First-principles data

orthorhombic ordered ZnS$_{0.25}$Se$_{0.75}$ [Amm2], uniaxial [010] strain of -1.5% | DD-r2SCANH | calculated smallest direct gap: 2.799 eV